DFT results

We ran PBEsol on Si in hcp Ru at the symmetric tilt grain boundary with boundary plane (10-12) and rotation axis [1-210] (A = 0.69 nm² per solute) (remark: the same calculation in r2SCAN missed its lab check) and found that its segregation energy from a substitutional site in bulk Ru (negative if bound) (most stable site) is -1.08 eV.